First-principles data

When one H2 molecule on free-standing graphene with a trivacancy (dissociated and chemisorbed) is calculated with RPBE-D3(0) on r2SCAN+rVV10 geometries (remark: bonds of the sheet break open; one such state, which may not be the lowest), the magnetic moment from the integrated net spin density is 1.96 μB.

We ran HSE on a Ga vacancy with added 3 H near the interface of Al2O3 on GaN(0001) (0.8 Å into the GaN from interface 1, the Ga face, (0001), of GaN against Al2O3) (remark: one site in one model; the defect moves or rebonds away from this site; its depth differs with its charge) and found that its total spin magnetization in charge state +5 is 1 μB and its Hirshfeld spin population of the most spin-polarized atom, N, charge state +5 is 0.56 μB.

We ran HSE on a Si vacancy near the interface of nitrided SiO2 on the polar faces of 4H-SiC (3.8 Å into the 4H-SiC from interface 2, the C face, (000-1), of 4H-SiC against nitrided SiO2, at a site bonded to 4 C) (remark: one site in one model; the defect moves or rebonds away from this site; its rebonding leaves an atom further out short of a bond) and found that its total spin magnetization in charge state +2 is 0.00 μB and its shortest C-C distance across the vacancy in charge state +2 is 1.52 angstrom.

When a single phosphorus atom on a suspended single-layer 1H-WS2 membrane with one sulfur atom missing from its upper side (where it lands from below) is calculated with HSE06-D3(BJ) on r2SCAN+rVV10 geometries, the magnetic moment from the integrated net spin density is 1 μB and the calculated occupied–unoccupied gap at the Brillouin-zone centre (80-atom periodic sheet) is 0.99 eV.

When a Ga vacancy with added 2 H near the interface of Al2SiO5 on GaN(0001) (3.5 Å into the GaN from interface 1, the Ga face, (0001), of GaN against Al2SiO5) is calculated with HSE (remark: one site in one model), the total spin magnetization in charge state +2 is 1 μB and the Hirshfeld spin population of the most spin-polarized atom, N, charge state +2 is 0.42 μB.

We ran HSE on O_i near the m-ZrO2(001)/a-SiO2 interface (3.6 Å into the monoclinic ZrO2 from interface 1, bonded to 1 O + 3 Zr at charge +2, bonded to 3 Zr at charge -2) (remark: one site in one model; the defect moves or rebonds away from this site; its depth differs with its charge) and found that its total spin magnetization in charge state -2 is 0.00 μB, its nearest-neighbor distance of the O atom, to Zr, charge state -2 is 2.065 angstrom and its Q(O) from IAO analysis, charge state -2 is -0.80 e.

When a Ga dangling bond (backed by two As and one O) with an added Cl near the Al2O3/cation-terminated In0.5Ga0.5As(001) interface (0.3 Å into the In0.5Ga0.5As from interface 2, the lower cation-terminated (001) face of In0.5Ga0.5As against Al2O3) is calculated with HSE (remark: one site in one model; the passivant also bonds to other atoms), the total spin magnetization in charge state 0 is 0.00 μB, the nearest-neighbor distance of the Cl atom, to Ga, charge state 0 is 2.331 angstrom and the Q(Cl) from IAO analysis, charge state 0 is -0.24 e.

When N on O's site with added H near the interface of amorphous HfO2 on amorphous In3GaZn2O8 (2.6 Å into the amorphous In3GaZn2O8 from interface 1) is calculated with HSE (remark: one site in one model; the passivant doesn't stay bonded at the defect), the total spin magnetization in charge state +5 is 1 μB and the Hirshfeld spin population of the most spin-polarized atom, N, charge state +5 is 0.56 μB.

We ran HSE on interstitial H near the interface of Si2N2O on Si(001) (0.8 Å into the amorphous Si2N2O from interface 1, bonded to 1 Si at charge +1, bonded to 1 Si at charge -1) (remark: one site in one model) and found that its total spin magnetization in charge state 0 is 1 μB, its nearest-neighbor distance of the H atom, to Si, charge state 0 is 1.467 angstrom, its Q(H) from IAO analysis, charge state 0 is -0.14 e and its Hirshfeld spin population of the most spin-polarized atom, Si, charge state 0 is 0.29 μB.

When an As dangling bond (backed by two Ga and one As) with added OH near the interface of Al2O3 on As-terminated GaAs(001) (1.2 Å into the GaAs from interface 2, the lower As-terminated (001) face of GaAs against Al2O3) is calculated with HSE (remark: one site in one model; the passivant also bonds to other atoms), the total spin magnetization in charge state 0 is 0.00 μB.

When near-interfacial O_i defect in an a-Al2O3/a-InGaZnO4 stack (1.5 Å into the amorphous InGaZnO4 from interface 2, bonded to 1 Al + 1 O at charge 0, bonded to 1 Al + 2 In at charge -2) is calculated with HSE (remark: one site in one model), the total spin magnetization in charge state -2 is 0.00 μB, the nearest-neighbor distance of the O atom, to Al, charge state -2 is 1.846 angstrom and the Q(O) from IAO analysis, charge state -2 is -0.88 e.

When single O2 molecule + free-standing monolayer 1H-MoS2 with two V_S, one per face, at minimum separation (in its physisorption well) is calculated with RPBE-D3(0) on r2SCAN+rVV10 geometries (remark: the molecule can also react with the sheet), the magnetic moment from the integrated net spin density is 2 μB.

We ran HSE on substitutional P on the Si site near the Si(001) surface covered with Si4O5N2 (1.6 Å into the amorphous Si4O5N2 from interface 2, at a site bonded to 1 N + 3 O) (remark: one site in one model) and found that its total spin magnetization in charge state -1 is 0.00 μB, its nearest-neighbor distance of the P atom, to O, charge state -1 is 1.628 angstrom and its Q(P) from IAO analysis, charge state -1 is 1.19 e.

We ran HSE on V_Al near the Al2O3/Al0.25Ga0.75N(0001) interface (3.4 Å into the Al0.25Ga0.75N from interface 1, the Ga face, (0001), of Al0.25Ga0.75N against Al2O3, at a site bonded to 4 N) (remark: one site in one model; the defect moves or rebonds away from this site) and found that its total spin magnetization in charge state +3 is 0.00 μB and its shortest N-N distance across the vacancy in charge state +3 is 1.13 angstrom.

When an As vacancy near the interface of pseudomorphic In0.5Ga0.5As on InP(001) (9.6 Å into the In0.5Ga0.5As from interface 2, at a site bonded to 2 Ga + 2 In) is calculated with HSE (remark: one site in one model), the total spin magnetization in charge state -1 is 0.00 μB and the shortest Ga-In distance across the vacancy in charge state -1 is 2.83 angstrom.

We ran HSE on an O vacancy with added 2 H near the interface of SiO2 on Si(001) (model 2) (0.8 Å into the Si from interface 1) (remark: one site in one model) and found that its total spin magnetization in charge state 0 is 0.00 μB.